Simulation summary

compound & space group & functional & result \\
\hline
CaZn2N2 & P-3m1 & DFT (r2SCAN) & formation energy -0.55 eV/atom \\
Zr5Ge2Sb2 & No. 64 & r2SCAN+rVV10 & net magnetic moment 0.00 μB/atom \\